First-principles data

amorphous La2O3, holes trapped by the film itself, mean over sites by HSE (remark: this method failed its lab check; a learned potential made the glass) -> (2+/+) CTL above the VBM 1.73 eV, (2+/+) CTL below the CBM 3.03 eV, (+/0) CTL above the VBM 0.87 eV, (+/0) CTL below the CBM 3.89 eV, (2+/0) CTL above the VBM 1.30 eV, (2+/0) CTL below the CBM 3.46 eV
amorphous LaAlO3, interstitial Ti, mean over sites by HSE (remark: this method failed its lab check; a learned potential made the glass) -> (+/0) CTL above the VBM 4.53 eV, (+/0) CTL below the CBM 0.74 eV, (3+/+) CTL above the VBM 3.99 eV, (3+/+) CTL below the CBM 1.27 eV, (2+/0) CTL above the VBM 4.36 eV, (2+/0) CTL below the CBM 0.91 eV